First-principles data

* Al2TiLaO6 (P4/mmm): DFT (PBE) ρ_calc 5.423 g/cm^3, ⟨d_NN⟩ 1.991 Å, cell parameter a 3.739 Å, c-axis lattice parameter 7.373 Å, mean distance d_avg of the 12 nearest atoms from the Ti site 2.587 Å
* Zr2HfNb2N5 (R3m): DFT (PBEsol) ρ_calc 9.181 g/cm^3, ⟨d_NN⟩ 2.221 Å, cell parameter a 3.164 Å, c-axis lattice parameter 38.61 Å, mean distance d_avg of the 6 nearest atoms from the Hf site 2.220 Å
* Zr2LaNaO6 (I-42m): DFT (PBE) ρ_calc 5.299 g/cm^3, ⟨d_NN⟩ 2.195 Å, cell parameter a 5.736 Å, c-axis lattice parameter 8.388 Å, mean distance d_avg of the 6 nearest atoms from the Zr site 2.102 Å
* PtPd2 (P-3m1): DFT (PBEsol) ρ_calc 15.37 g/cm^3, ⟨d_NN⟩ 2.740 Å, cell parameter a 2.744 Å, c-axis lattice parameter 6.757 Å, mean distance d_avg of the 12 nearest atoms from the Pd site 2.747 Å
* Al5Sb3Bi2 (R3m): DFT (PBE) ρ_calc 4.856 g/cm^3, ⟨d_NN⟩ 2.719 Å, cell parameter a 4.461 Å, c-axis lattice parameter 54.66 Å, mean distance d_avg of the 4 nearest atoms from the Al site 2.732 Å
* TiSnSr2O6 (Amm2): DFT (PBE) ρ_calc 5.524 g/cm^3, ⟨d_NN⟩ 2.099 Å, cell parameter a 7.997 Å, b 5.721 Å, c-axis lattice parameter 5.754 Å, mean distance d_avg of the 6 nearest atoms from the Sn site 2.042 Å
* carbon (C) (Fd-3m), -1% uniaxial deformation along [110]: r2SCAN meta-GGA ρ_calc 3.567 g/cm^3, ⟨d_NN⟩ 1.532 Å, shortest bond length from C to its first coordination sphere 1.532 Å, longest center-to-vertex distance in the C coordination polyhedron 1.542 Å, average lateral strain 0.060 % [expt.: unstrained C (diamond, Fd-3m): density = 3.52 g/cm³ (300 K)]
* GaAlBN3 (C2221): DFT (PBE) ρ_calc 4.507 g/cm^3, ⟨d_NN⟩ 1.716 Å, cell parameter a 4.293 Å, b 12.30 Å, c-axis lattice parameter 4.173 Å, N-site bond distance averaged over the first neighbor shell 1.625 Å